Computed values

Calculations on a Zn substitutional on Ti (ZnTi) in tausonite (SrTiO<sub>3</sub>) with DD-RSH-CAM yield a distance from the Zn atom to its nearest neighbour, O (charge 0) of 1.98 Å and a displacement of the Zn atom from the lattice site (charge 0) of 0.13 Å.